DFT results

rev-vdW-DF2 run on BH3/Ni(111) (remark: this method missed its lab check) finished: adsorption energy ΔE_ads (exothermic negative) = -2.28 eV